[LAK on r2SCAN geometries] a-In-Zn-O (cation ratio In:Zn = 1:3), O atom (of a hydroxyl; neighbours Zn at 2.01 Å (which has 4 O), Zn at 2.01 Å (5 O), Zn at 2.04 Å (4 O); H at 0.971 Å; 0.97 Å from the defect) at interstitial H (charge +1; as a hydroxyl; nearest metals Zn at 2.2 Å, Zn at 2.3 Å, Zn at 2.5 Å, Zn at 2.7 Å and Zn at 2.7 Å) (remark: such values missed their lab check; a learned potential made the glass): C_Q(¹⁷O) = -6.24 MHz, η (EFG) = 0.37
[LDA] rutile-type TiO2 with 1 substitutional Er on the Ti sublattice and 1 interstitial H per 16-formula-unit cell, lowest-energy arrangement identified, unstressed, P1, a ≤ b in the ideal rutile setting, single-domain constant-strain response at 0 K (remark: the same calculation in r2SCAN+rVV10 missed its lab check; the rutile cell can't hold a distortion that may lower it; the cell is polar, so this may be a frozen ferroelectric's response; undoped rutile TiO2 comes out much too soft): average static dielectric constant = 190, static κ along the a axis = 138, zero-frequency dielectric constant for E ∥ b = 170, zero-frequency relative permittivity for E ∥ c = 261
[HSE06] interstitial Ga near the interface of amorphous HfO2 on amorphous In3GaZn2O8, 0.6 Å into the amorphous In3GaZn2O8 from interface 2, bonded to 6 O at charge +3, Fermi level at the VBM of amorphous In3GaZn2O8, against α-Ga (remark: one site in one model; includes a wider rearrangement of the stack; not converged with the cell's size; a hybrid's energy for a metal is a doubtful reference; not checked against measurements): defect formation energy in charge state +3 = -8.03 eV
[G0W0@ωB97X-D3(BJ)//ωB97X-D3(BJ)] gaseous GeH2(OMe)2, name: dimethoxygermane: binding energy of occupied level 1, counted from the highest, with levels of like energy grouped = 10.7 eV, binding energy of occupied level 2, counted from the highest, with levels of like energy grouped = 11.2 eV, binding energy of occupied level 3, counted from the highest, with levels of like energy grouped = 12.0 eV, binding energy of occupied level 4, counted from the highest, with levels of like energy grouped = 12.8 eV, binding energy of occupied level 5, counted from the highest, with levels of like energy grouped = 14.3 eV, binding energy of occupied level 6, counted from the highest, with levels of like energy grouped = 15.3 eV
[optB86b-vdW] 4-layer GaSe with AbbA BccB CbbC AccA stacking, site order: bottom to top, uppercase = anion (remark: not checked against measurements; sensitive to the choice of valence shells): van der Waals gap between the facing atomic planes of layers 1 and 2 from the bottom = 3.205 Å, van der Waals gap between the facing atomic planes of layers 2 and 3 from the bottom = 3.240 Å, van der Waals gap between the facing atomic planes of layers 3 and 4 from the bottom = 3.205 Å
[r2SCAN+rVV10] GeS2 glass, reaction Ge-S + H2S → Ge-SH + H-S of one molecule with one Ge-S bond, for one 2.42 Å Ge–S bond selected for low product energy, attacked Ge coordinated by 2 S, leaving S by 2 Ge, Ge–S–Ge angle 89° (remark: not checked against measurements; a learned potential made the glass): pre-reaction complex (PRC) formation energy from the free gas molecule and the empty glass host = 0.38 eV
[r2SCAN] an α-In2Se3-type monolayer of Al2Te3, in a form with sixfold metals and the middle anion centred (AbCaB), on its own relaxed lattice (remark: not checked against measurements): E − E_polar = 329.00 meV per 5-atom cell
[B2GP-PLYP-D3(BJ)//ωB97X-D3(BJ)] gaseous MnCp(CO)(PH3), name: carbonyl(cyclopentadienyl)(phosphine)manganese (remark: not checked against measurements; a ground state's spin is unsure; spin-contaminated): vertical ionisation energy (VIE) = 5.98 eV, adiabatic ionization energy (AIE) = 5.67 eV, vertical first electron affinity = 0.38 eV, adiabatic electron affinity (AEA) = 0.97 eV
[r2SCAN+rVV10 on rescaled PBEsol geometries] TiN in Fm-3m, no. 225, B step (close-packed, with a triangular microfacet) on the N-ended (111) surface, not reconstructed, height of one monolayer (remark: not checked against measurements; a single point with large forces left, so relaxing it would change the energy; run without spin, though a magnetic state lies lower; may include a rearrangement that the flat terrace's cell can't make; the unreconstructed terrace may be unstable against steps; fitted to a few narrow terraces): inverse-square step repulsion constant A (A/w² contribution to the step energy per length at separation w) = 4076 meV Å
[r2SCAN on HSE06 geometries] 2H-AlN, Zr–B defect pair (Zr_Al–B_Al), -1 charge state, spin-1, near-Cs symmetry (remark: sensitive to the k-mesh): sum of Al atomic spin populations = 0.53 electrons, sum of B atomic spin populations = 0.02 electrons, sum of N atomic spin populations = 0.51 electrons, sum of Zr atomic spin populations = 0.94 electrons
[r2SCAN+rVV10] normal-density amorphous SiO2 generated by bond switching, reaction Si-O + HBr → Si-Br + H-O of one molecule with one Si-O bond, post-reaction structure for one scissile bond (1.62 Å, chosen for a low TS), attacked Si center bound to 4 O, leaving-group O to 2 Si at 122° to the scissile bond (remark: the glass is a bond-switching model; the attacked bond doesn't fully break): d(Si–O) between the attacked and leaving atoms = 1.82 Å, distance between the attacked Si and the Br of the molecule = 2.37 Å, Br–H distance (Br from the molecule, H the transferred atom) = 2.40 Å, distance between the leaving-group oxygen and the transferring hydrogen = 1.00 Å
[r2SCAN+rVV10] amorphous SiOCN with 11% H (modelled as Si40O40N18C10H14), reaction Si-O + HBr → Si-Br + H-O of one molecule with one Si-O bond, at one 1.61 Å bond picked as typical, with the attacked Si bonded to 2 O, 1 N and 1 C, and the leaving O to 2 Si at an angle of 152° to the bond (remark: the glass is a bond-switching model; the attacked bond doesn't fully break): computed gamma-point energy gap of the simulation cell at the TS geometry = 3.75 eV, computed Γ–Γ gap of the periodic cell in the product configuration = 4.00 eV
[B3LYP-D4/C-PCM] second transition state in the aqueous cleavage of the Si-O bond of Si(CH3)(OH)2-OSiH3 (a cluster model of a low-k organosilicate) by water, 2 further explicit waters, in pure water, associative path; at this point: H transfer: d(Si–O) for the bond to the leaving group = 1.798 Å, absolute value of the imaginary frequency = 200 cm-1
[PBEsol] adsorbed W monomer on fully F-capped Si(111) (one F per topmost Si) (remark: the same calculation in r2SCAN+rVV10 missed its lab check on metal adatoms; the adatom is metastable, as it's lower once it enters or rearranges the surface; an idealized termination): adatom adsorption energy E_ads (gas-phase atom as zero, negative if bound) = -4.679 eV
[PBE0-D3(BJ)/SMD//B3LYP-D4] H2O2/HCl oxidation of the Ge-Ge bond in Ge(GeH3)2(OH)-GeH3, a cluster model of germanium, in water, 3 additional explicit water molecules, 1 M preassociated etchant, single-step oxidation (remark: this method missed its lab check; the change with temperature is unreliable; another saddle is lower in this method; ωB97M-V's barriers for Ge and SiGe are far above those from measured etch rates): log10(k_Eyring/s⁻¹) per bond at 80 °C with 1 mol/L pre-associated etchant = -7.6
[r2SCAN-D4//ωB97X-D3(BJ)] an intermediate of the gas-phase ligand exchange Ti(CH3)Cl3 + Al(C2H5)3 → Ti(C2H5)(CH3)Cl2 + Al(C2H5)2Cl, singlet, with both the old and the new bonds (remark: not checked against measurements): enthalpy at 298 K with respect to the infinitely separated reactants = -41.4 kJ mol⁻¹
[LAK on r2SCAN geometries] amorphous In-Zn oxide (In:Zn = 2:1), O atom (of a hydroxyl; neighbours In at 2.16 Å (which has 6 O), In at 2.17 Å (5 O), In at 2.33 Å (5 O); H at 0.990 Å; 0.99 Å from the defect) at interstitial H (charge +1; as a hydroxyl; nearest metals In at 2.6 Å, In at 2.6 Å, In at 2.7 Å, Zn at 2.8 Å and Zn at 2.9 Å) (remark: such values missed their lab check; a learned potential made the glass): C_Q(¹⁷O) = -5.59 MHz, η (EFG) = 0.31
[HSE06 on r2SCAN geometries] amorphous Ga-Zn oxide (Ga:Zn = 1:1), Zn atom (bonded to 4 O; 3.27 Å from the defect) at interstitial H (charge -1; as H on metal; nearest metals Zn at 1.6 Å, Zn at 1.8 Å, Ga at 2.9 Å, Zn at 3.2 Å and Zn at 3.3 Å) (remark: such values missed their lab check; a learned potential made the glass; usually not the lowest form at this charge): zinc-67 quadrupolar coupling C_Q = 42.3 MHz
[rev-vdW-DF2] the reaction SiH3Cl* → SiH2Cl* + H* on Ru/Si-terminated CsCl-type RuSi(110) precovered with 14.4 Si per nm², 0.97 nm² cell (remark: this method missed its lab check on clean surfaces' barriers): forward activation barrier from the adsorbed reactant = 0.74 eV, E_a,app (from the gas-phase reactant) = 0.42 eV
[DD-PBE0 on HSE06 geometries] alpha-Al2O3 in R-3c, Ca on Al's site next to N on O's site, charge -1, spin 1/2, about C1 symmetry, nucleus: O with 4 Al at 1.85 to 1.99 Å, 2.59 Å from the atom with the most spin: ¹⁷O isotropic hyperfine coupling constant = -14.1 MHz, anisotropic ¹⁷O hyperfine coupling constant b (A∥ = a + 2b) = -6.49 MHz, oxygen-17 quadrupole coupling constant (QCC) = 2.45 MHz, ∫(ρ↑ − ρ↓) dV over the atom's Voronoi cell = 0.035 electrons
[r2SCAN] Mg replacing W at the (114)[1-10] STGB in C11b WSi2, 0.82 nm² per solute atom (remark: not checked against measurements): solute segregation energy to the energetically preferred site from a substitutional site in bulk WSi2 (negative if bound) = -1.41 eV
[HSE06] interstitial H near the interfaces of the HfO2/SiO2/Si(110) structure, 3.4 Å into the Si from interface 1, the upper (110) face of Si against SiO2, bonded to 2 Si at charge +1, bonded to 1 Si at charge -1 (remark: one site in one model; its depth differs with its charge; this method missed its lab check): trap energy E_T − E_V for the +1/-1 transition, referenced to the Si valence band = 0.85 eV, trap level depth E_c − E_t for the +1/-1 transition, relative to E_c of silicon = 0.27 eV, thermodynamic transition level ε(+1/-1) relative to the valence band maximum of amorphous SiO2 = 4.40 eV, conduction band minimum of amorphous SiO2 minus the (+1/-1) charge transition level = 3.07 eV, thermodynamic transition level ε(+1/-1) relative to the valence band maximum of amorphous HfO2 = 3.71 eV, conduction band minimum of amorphous HfO2 minus the (+1/-1) charge transition level = 1.84 eV
[LAK on r2SCAN geometries] amorphous Ga-Zn oxide (Ga:Zn = 2:1), O atom (bonded to 2 Ga and 1 Zn; 3.44 Å from the defect) at interstitial H (charge -1; as H on metal; nearest metals Ga at 1.6 Å, Ga at 2.7 Å, Zn at 2.8 Å, Zn at 3.0 Å and Ga at 3.0 Å) (remark: such values missed their lab check; a learned potential made the glass; usually not the lowest form at this charge; includes a lasting rearrangement of the glass): C_Q(¹⁷O) = 5.17 MHz
[r2SCAN ΔSCF on r2SCAN+rVV10 geometries] bare θ-TaN(0001), ending in Ta, surface Ta atom (bonded to 3 N, and to O of the adsorbate; level with the adsorbate-free surface's top heavy atom) beside reacted EtOH (split into C2H5O (on Ta) and H (on Ta)), coverage 1.12 per nm² (remark: its lab check passed, but had no case like this; the surface is metastable, as it has a lower form; other products may be lower): XPS chemical shift of Ta 4f7/2 from the substrate component = -0.62 eV, Ta 4f7/2 XPS shift due to initial-state effects, measured from the substrate's own peak = -0.19 eV, final-state (screening) contribution to the Ta 4f7/2 binding energy shift from the substrate line = -0.43 eV